We ran HSE06//r²SCAN+rVV10 on the removal of one surface atom as GeF2(g) on Ge(100)-(2×1):Cl (one Cl on each dimer atom) with 3.1 Cl per nm² replaced by F (cell area 1.28 nm²) (remark: not checked against measurements; an upper bound) and found that its ΔE_removal at the most favorable site found, with any ligands drawn from the surface is 3.06 eV.